{"formula": "bulk InSb (F-43m) in which 3.12% of the indium sites are occupied by mercury (impurity density 4.5×10²⁰ cm⁻³)", "case": "regular array of uncharged dopant atoms, r2SCAN+rVV10-optimized cell of the undoped host, spin-orbit effects omitted", "xc": "r2SCAN", "remark": "the same calculation in HSE06 missed its lab check", "optical band gap widening [eV]": 0.347, "hole optical effective mass [m_0]": 0.373, "unscreened plasma frequency [eV]": 1.29}
{"formula": "ZnSe (F-43m) with N on 3.12% of the Se sites (6.9×10²⁰ cm⁻³)", "case": "periodic array of neutral dopants, at the undoped r2SCAN lattice, no spin-orbit coupling", "xc": "HSE06 on r²SCAN geometries", "remark": "this method missed its lab check", "optical band gap widening [eV]": 0.117, "hole optical effective mass [m_0]": 0.695, "unscreened plasma frequency [eV]": 1.17}
{"formula": "P-4m2 GaAlAs2 with 6.8×10²⁰ Mg atoms/cm³ occupying 6.25% of the Al positions", "case": "ordered alloy, periodically repeated neutral dopants, lattice constants fixed at the undoped r2SCAN values, no SOC", "xc": "r2SCAN", "remark": "the same calculation in HSE06 missed its lab check", "increase in the optical gap ΔE_g,opt (undoped host, rigid bands, equal hole density) [eV]": 0.266, "conductivity effective mass of the undoped host with the same number of holes in the rigid-band model [m_0]": 0.484, "unscreened Drude plasma frequency of the pure host with equivalent rigid-band hole doping [eV]": 1.40}
{"formula": "Sn-doped InN (P63mc, 1.39% of In sites substituted, 4.5×10²⁰ cm⁻³)", "case": "neutral dopants in a periodic supercell, undoped r2SCAN lattice parameters, without SOC", "xc": "TASK on r²SCAN geometries", "remark": "the same calculation in HSE06 missed its lab check", "rigid-band blue shift of the absorption edge of the undoped host at the same electron density [eV]": 1.279, "optical mass m_opt of the unperturbed host bands filled to the same electron concentration [m_0]": 0.308, "bare plasma energy for the same number of electrons in the rigid bands of the undoped host [eV]": 1.41}
{"formula": "bulk CdTe (F-43m) in which 3.12% of the cadmium sites are occupied by lithium (impurity density 4.5×10²⁰ cm⁻³)", "case": "regular array of uncharged dopant atoms, r2SCAN+rVV10-optimized cell of the undoped host, spin-orbit effects omitted", "xc": "r2SCAN", "remark": "the same calculation in HSE06 missed its lab check", "increase in the optical gap ΔE_g,opt (undoped host, rigid bands, equal hole density) [eV]": 0.247, "conductivity effective mass of the undoped host with the same number of holes in the rigid-band model [m_0]": 0.614, "unscreened Drude plasma frequency of the pure host with equivalent rigid-band hole doping [eV]": 1.01}
{"formula": "Ge (Fd-3m) with Zn on 3.12% of the Ge sites (1.4×10²¹ cm⁻³)", "case": "periodic array of neutral dopants, at the undoped r2SCAN lattice, no spin-orbit coupling, conduction band edge taken at L", "xc": "TASK on r²SCAN geometries", "remark": "the same calculation in HSE06 missed its lab check; the Fermi level is uncertain", "optical band gap widening [eV]": 1.322}